First-principles data

TmNd3Na4S8 (R-3m) was studied in r2SCAN, where its hole mass (in the ab plane) equals 1.5 m_e and its hole mass (along c) equals 1.2 m_e.
Within r2SCAN, Dion–Jacobson layered perovskite Nb3Sr2CsO10 is found to have a hole mass (in the ab plane) of 2.3 m_e.
Within r2SCAN+rVV10, C15H10CsNO5 (P21) is found to have a hole mass (along b) of 5.9 m_e and a hole mass (at 6° from c) of 20 m_e.
Within r2SCAN, PbHClF2 (P21/m) is found to have a hole mass (along a) of 1.1 m_e, a hole mass (along b) of 5.6 m_e and a hole mass (normal to the ab plane) of 19 m_e.